{"formula": "VTi3C2P2(11-20) surface", "sg": "P3m1", "case": "7.8 Å thick layer", "xc": "MGGAC", "work function [eV]": 4.3}
{"formula": "RhLaGe(110) surface", "sg": "I4_1md", "case": "7.6 Å thick layer", "xc": "r2SCAN meta-GGA", "work function [eV]": 3.5}
{"formula": "CoMoP(100) surface", "sg": "Pnma", "case": "11.5 Å thick layer", "xc": "DFT (PBEsol)", "work function [eV]": 5.0}
{"formula": "AgAuMg2Ba(100) surface", "sg": "I4mm", "case": "4.5 Å thick layer", "xc": "mBEEF", "work function [eV]": 3.0}